crystal & space group & system & theory & remark & result \\
\hline
N2Sc3Zn & P63/mmc & Zn-site Al, 1 in 8 & r2SCAN meta-GGA & - & near-Fermi-level density of states (DOS, window half-width ≈ 0.4 eV) 0.443 states/eV per atom \\
V12AuSi3 & Pmmm & Mn substituting for V (site 4 of 5), 1 in 24 & HSE06 hybrid DFT & - & near-Fermi-level density of states (DOS, window half-width ≈ 0.4 eV) 0.755 states/eV per atom \\
niobium subcarbide (Nb2C) & P-3m1 & Nb-site Al, 1 in 18 & r²SCAN-L & - & near-Fermi-level density of states (DOS, window half-width ≈ 0.4 eV) 0.463 states/eV per atom \\
Ge4Pd2Sc3 & C2/m & Ge-site As (9-fold site), 1 in 12 & DFT-LDA & - & near-Fermi-level density of states (DOS, window half-width ≈ 0.4 eV) 0.382 states/eV per atom \\
Ba2Ag3In6 & P-62m & - & DFT (PBEsol) & - & near-Fermi-level density of states (DOS, window half-width ≈ 0.4 eV) 0.488 states/eV per atom \\
S2Se2SnTa & P-3m1 & S-site Sb, 1 in 8 & rev-vdW-DF2 & - & near-Fermi-level density of states (DOS, window half-width ≈ 0.4 eV) 0.380 states/eV per atom \\
AlCuNiZn & P4mm & neutral missing Cu atom, 32-atom cell & HSE06 hybrid DFT & - & near-Fermi-level density of states (DOS, window half-width ≈ 0.4 eV) 0.264 states/eV per atom \\
discandium carbide (Sc2C) & P-3m1 & Sc-site Zr, 1 in 18 & DFT-LDA & - & near-Fermi-level density of states (DOS, window half-width ≈ 0.4 eV) 0.877 states/eV per atom \\
C3TaTi2 & P-3m1 & - & rev-vdW-DF2 & - & near-Fermi-level density of states (DOS, window half-width ≈ 0.4 eV) 0.264 states/eV per atom \\
Zr3NbC2N2 & P-6m2 & neutral Zr vacancy (next to 3 C and 3 N), 32-atom cell & r²SCAN+D3(BJ) & - & near-Fermi-level density of states (DOS, window half-width ≈ 0.4 eV) 0.281 states/eV per atom \\
Co2Ga3 & P-3m1 & neutral interstitial Ga, 30-atom cell & WC & - & near-Fermi-level density of states (DOS, window half-width ≈ 0.4 eV) 0.623 states/eV per atom \\
NbIrNiZn & I-4m2 & Li substituting for Ni, 1 in 8 & DFT (PBEsol) & doubtful: the average over energy may be far from the value at the Fermi level itself, and can even change the other way & near-Fermi-level density of states (DOS, window half-width ≈ 0.4 eV) 0.535 states/eV per atom \\
Ag2AsMgS4 & I-4 & Ag-site Cd (site 2 of 2), 1 in 8 & AM05 & - & near-Fermi-level density of states (DOS, window half-width ≈ 0.4 eV) 0.242 states/eV per atom \\
Cu2Ni7 & P-31m & neutral Ni antisite on the Cu site, 27-atom cell & r2SCAN meta-GGA & - & near-Fermi-level density of states (DOS, window half-width ≈ 0.4 eV) 1.069 states/eV per atom; degree of spin polarisation around E_F -71.18 %; total spin moment per cell 15.17 μB; largest local magnetic moment (spin contribution) 0.758 μB \\
BHf2Ru6 & Fm-3m & B-site Ga, 1 in 4 & DFT (PBEsol) & - & near-Fermi-level density of states (DOS, window half-width ≈ 0.4 eV) 1.074 states/eV per atom \\
AuGaSnZr & Pmmm & neutral Ga antisite on the Au site, 32-atom cell & HSE06 hybrid DFT & - & near-Fermi-level density of states (DOS, window half-width ≈ 0.4 eV) 0.342 states/eV per atom \\